Simulation summary

A15 Nb3Pt in Pm-3n, W substituting for Nb, 1 in 24 / r²SCAN / lattice parameter a: 5.164 Å / average distance from the dopant site to its 14 nearest neighbors: 2.985 Å / relative change in volume per atom: -0.410 %
tetragonal Ti8Sn in I4/mmm, no. 139, neutral titanium monovacancy (next to 2 Sn and 10 Ti), calculated in a cell of 27 atoms / r²SCAN+SOC / mean density of states in a window of roughly ±0.4 eV centred on E_F: 1.170 states/eV per atom
monoclinic Sr3Ag11 in C2/m, no. 12, calcium substituting for strontium (16-fold site), 1 of 6 replaced / rMS-RPBEl / mean density of states in a window of roughly ±0.4 eV centred on E_F: 0.336 states/eV per atom
rhombohedral GeBi2Te4 in R-3m, no. 166, mercury substituting for bismuth, 1 of 8 replaced / r²SCAN+rVV10 / substitution energy E_sub: 0.91 eV
Hf4C2AsSe in P-6m2 / r²SCAN / mean density of states in a window of roughly ±0.2 eV centred on E_F: 0.314 states/eV per atom
Pt6TeSe5 in R32 / PET-MAD-S 1.6 (machine-learned potential) / volume: 19.8 Å^3/atom
La3Y2ScO6 in C2/m / mBEEF (remark: doubtful: it includes the strain energy of another functional's geometry) / enthalpy of formation: -3.13 eV atom⁻¹
orthorhombic Nb3Co2RuSi3 in Amm2, no. 38 / MACE-MPA-0 (machine-learned potential) / enthalpy of formation: -0.66 eV atom⁻¹
MgTaGe, (001) film, around 14 Å in thickness, indices relative to the ordered structure's axes / PBEsol / electron work function: 3.99 eV
trigonal RbLiSnF6 in P312, no. 149, neutral fluorine monovacancy, calculated in a cell of 27 atoms / r²SCAN+D3(BJ)-ATM / net spin magnetization integrated over the cell: 1 μB / maximum atom-resolved spin moment: 0.149 μB
orthorhombic La4NiGa3 in Pmm2, no. 25, zirconium substituting for lanthanum (9-fold site), 1 of 16 replaced / HSE06 / mean density of states in a window of roughly ±0.4 eV centred on E_F: 0.697 states/eV per atom
orthorhombic Eu2Se3S in Imm2, no. 44 / SOGGA / theoretical band gap E_g: 0.00 eV
ZnTe / r²SCAN / lattice parameter a: 6.113 Å [lab value: a = 6.1 Å (cubic)]
trigonal Eu2H3Br in P-3m1, no. 164 / r²SCAN-L / maximum atom-resolved spin moment: 6.611 μB
Ga4Al3As7 in Imm2 / HISS / theoretical width of the largest electronic gap close to E_F: 2.216 eV / theoretical energy gap between occupied and unoccupied states: 2.216 eV
SrMgLaIn, (110) film, about 14 Å thick / HSE06 / mean density of states in a window of roughly ±0.2 eV centred on E_F: 0.707 states/eV per atom